DFT results

[r2SCAN] IrTaO4 in Cmmm: formation energy = -2.02 eV per atom